{"formula": "gaseous CF3I", "case": "name: trifluoroiodomethane", "xc": "r2SCAN-D4//ωB97X-D3(BJ)", "remark": "this method's mean absolute error is over its lab check's limit", "vertical ionization energy [eV]": 10.36}
{"formula": "gaseous AlMe(NMe2)2", "case": "name: bis(dimethylamido)(methyl)aluminium", "xc": "PBE0-D3(BJ)//ωB97X-D3(BJ)", "vertical ionization energy [eV]": 7.45}
{"formula": "gaseous ClNO", "case": "name: nitrosyl chloride", "xc": "r2SCAN-D4//ωB97X-D3(BJ)", "remark": "not checked against measurements", "vertical ionization energy [eV]": 11.31, "adiabatic ionization energy (cation is a weakly bound complex of fragments) [eV]": 10.82, "vertical electron affinity EA_v [eV]": 1.14, "electron affinity (adiabatic, anion in loosely held pieces) [eV]": 2.02, "anion vertical detachment energy (anion consists of loosely bound fragments) [eV]": 3.13}
{"formula": "gaseous CH2SiH3", "case": "name: silylmethyl radical", "xc": "r2SCAN-D4//ωB97X-D3(BJ)", "remark": "not checked against measurements", "vertical ionization energy [eV]": 9.49, "IE_ad (rearranged cation structure) [eV]": 7.15, "vertical electron affinity EA_v [eV]": 0.54, "vertical detachment energy (VDE) of the anion [eV]": 1.12}